{"formula": "Ti3V2Si3", "sg": "P6_3/mcm, hexagonal", "case": "(10-10) plane strained biaxially by -1%", "xc": "GGA-PBE", "electronic DOS in a window of about ±0.4 eV centered on the Fermi energy [states/eV per atom]": 0.659}
{"formula": "Hf2Ni3Si4", "sg": "Cmce, orthorhombic", "xc": "r²SCAN", "electronic DOS in a window of about ±0.4 eV centered on the Fermi energy [states/eV per atom]": 0.363}
{"formula": "CrGa4", "sg": "C2/m, monoclinic", "case": "(001) plane strained biaxially by +1%", "xc": "GGA-PBEsol", "electronic DOS in a window of about ±0.4 eV centered on the Fermi energy [states/eV per atom]": 0.506, "maximum local spin moment [Bohr magnetons]": 2.648}
{"formula": "ordered TaW0.5Mo0.5Si4", "sg": "Cmm2, orthorhombic", "xc": "DFT-LDA", "electronic DOS in a window of about ±0.4 eV centered on the Fermi energy [states/eV per atom]": 0.251}
{"formula": "Mo3ReS5Se3", "sg": "Pm, monoclinic", "case": "(001) plane strained biaxially by -0.75%", "xc": "GFN1-xTB (tight binding)", "remark": "doubtful: it relaxed to a cell whose proportions differ from the given one's by over 8%", "electronic DOS in a window of about ±0.4 eV centered on the Fermi energy [states/eV per atom]": 0.292, "total energy per atom referenced to zero strain [meV atom⁻¹]": 0.975, "mean in-plane stress (negative in compression) [GPa]": -1.006}
{"formula": "La4PbSb2", "sg": "I-42d", "case": "+0.8% biaxial strain in the (001) plane", "xc": "SCAN", "remark": "doubtful: the average over energy may be far from the value at the Fermi level itself, and can even change the other way", "electronic DOS in a window of about ±0.4 eV centered on the Fermi energy [states/eV per atom]": 0.832}
{"formula": "TiMo2SiC4", "sg": "P3m1, trigonal", "case": "P3m1 configuration, 20% heteroatomic pairs", "xc": "GGA-PBEsol", "electronic DOS in a window of about ±0.4 eV centered on the Fermi energy [states/eV per atom]": 0.281}
{"formula": "RuCuAl4", "sg": "P21/m", "case": "+1.5% uniaxial strain along [001]", "xc": "GGA-PBEsol", "electronic DOS in a window of about ±0.4 eV centered on the Fermi energy [states/eV per atom]": 0.410, "total energy per atom referenced to zero strain [meV atom⁻¹]": 1.569}